{"formula": "RbNa2", "sg": "P-3m1", "xc": "GGA-PBEsol", "atomic volume [Å^3/atom]": 51.3}
{"formula": "Ru2Al3", "sg": "I4/mmm", "case": "on the lattice of W2Al3", "xc": "GGA-PBEsol", "intrinsic resistivity at 300 K [μΩ·cm]": 14.3}